DFT results

Task: estimate the PBEsol+DMFT result for AgCu$_{4}$Pt$_{2}$Ru (R-3m).
Answer: largest lasting moment of a d shell in the paramagnet 0.848 μB, largest instantaneous moment of a d shell 1.699 μB and mass enhancement of the quasiparticles 1.452

Task: estimate the PET-OMAD-S (machine-learned potential) result for In4NPAs2 (P3m1).
Answer: formation energy 0.0 eV per atom

Task: estimate the PET-OMat-S (machine-learned potential) result for Co$_{8}$Ti (I4/mmm).
Answer: shear modulus (Hill average) 79.82 GPa, Young's modulus (Hill average) 208.5 GPa, elastic constant C11 299.2 GPa, elastic constant C12 90.30 GPa, elastic constant C13 147.4 GPa and elastic constant C33 244.7 GPa

Task: estimate the MACE-MPA-0 (machine-learned potential) result for Cd$_{3}$N (P-6m2).
Answer: volume 19 Å³ per atom